- Pb8S5Se3 (P-1), neutral S vacancy (site 1 of 3), 32-atom cell: HISS calculated widest band gap in the vicinity of the Fermi level 0.308 eV, calculated energy gap between occupied and unoccupied states 0.308 eV
- TaMo2Si6 (C222): vdW-DF3-opt2 density of electronic states g(E) within roughly 0.4 eV on either side of the Fermi level 0.271 states/eV per atom
- AuCu4MgZn3 (Fmm2): PBEsol density of electronic states g(E) within roughly 0.4 eV on either side of the Fermi level 0.281 states/eV per atom, mixing energy relative to AuCu$_4$Zn$_4$ and AuCu$_4$Mg$_4$ in the I4/mmm structure -9.669 meV per atom
- rhombohedral Nb$_2$Ru$_3$Sn$_2$ (R3m), neutral native Ru interstitial (Ru$_{i}$), 28-atom cell: HSE06 calculated widest band gap in the vicinity of the Fermi level 0.431 eV, calculated energy gap between occupied and unoccupied states 0.000 eV
- hexagonal MoNi$_2$ (P6/mmm), substitutional Pt on the Ni site (Pt$_{Ni}$), 1 in 24: HSEsol density of electronic states g(E) within roughly 0.4 eV on either side of the Fermi level 0.623 states/eV per atom
- La5GaSe4 (I4/m), (100) surface, 19.2 Å film: vdW-DF E$_{vac}$ − E$_F$ 2.3 eV
- hexagonal Sc$_3$CoAl$_3$Sn$_2$ (P-62m), (10-10) surface plane, 18.0 Å film: r2SCAN ⟨d$_{NN}$⟩ 2.628 angstrom, film thickness t from the outermost nuclear positions 16.50 angstrom, minimum nearest-neighbour distance 2.497 angstrom
- trigonal LaAuAsH (P3m1): r2SCAN B$_0$ 84 GPa